Calculated properties

Pb2SnTiO6 (space group P4mm, #99)
functional: GGA-PBE
mean electron effective mass: 0.53 electron masses

Ba2LaAg5Te6 (space group C2/m)
functional: GGA-PBEsol
formation energy: -0.82 eV per atom

beta-Si3N4 (space group P63/m), +1% biaxial strain in the (10-10) plane
functional: GGA-PBE
mean electron effective mass: 0.49 electron masses
expt.: Si3N4 (amorphous): electron mass = 0.5 m_e (film, approximate value)

ordered Mg0.5Zn0.5O (space group R3m, #160), -1.2% isotropic strain within the (0001) plane
functional: PBEsol+D3(BJ)
remark: doubtful
hole mass (harmonic mean over directions): 0.738 m_e

Si2CGe (space group P3m1), at 12 GPa
functional: GFN1-xTB (tight binding)
volume: 15.3 Å³ per atom

Ga2AlAs2Sb (space group P3m1, #156)
functional: PET-MAD-S 1.6 (machine-learned potential)
bulk modulus: 60 GPa

As2AlB3N6 (space group P3m1, #156), at 2 gigapascals
functional: GFN1-xTB (tight binding)
volume: 10.3 Å³ per atom

MnAu (space group Pm-3m, #221), lattice fixed to that of MnPd
functional: LDA
calculated band gap: 0.00 eV
expt.: unstrained MnAu (phase not stated): band gap = 0 eV (metallic, no gap)

InAg3O2 (space group Pmma, #51)
functional: GGA-PBE
bulk modulus: 46 GPa

CdHgSeTe (space group Pmm2, #25), shear strain of +3.6% between the [001] and [010] directions
functional: GGA-PBEsol
energy relative to the unstrained cell: 2.452 meV/atom
shear stress: 0.710 GPa

In2AlN3 (space group P3m1, #156), +2% isotropic strain within the (0001) plane
functional: AM05
mean electron effective mass: 0.07 electron masses

MgAuP (space group P-62m, #189)
functional: LDA
bulk modulus: 110 GPa

NbSnS2Se2 (space group P3m1, #156), +0.8% isotropic strain within the (0001) plane
functional: rev-vdW-DF2
volume: 23.0 Å³ per atom

Pb2C (space group Imm2), at 4 GPa
functional: LAK
volume: 25.0 Å³ per atom

HfCoGa5 (space group P4/mmm, #123), +1% isotropic strain within the (001) plane
functional: optB88-vdW
density of states within about 0.2 eV of the Fermi level: 0.399 states/eV per atom
energy relative to the unstrained cell: 1.833 meV/atom
mean in-plane stress, positive in tension: 1.711 GPa

SnSi5 (space group P31m, #157)
functional: GFN1-xTB (tight binding)
remark: without LO-TO splitting
highest zone-center phonon frequency: 481 cm⁻¹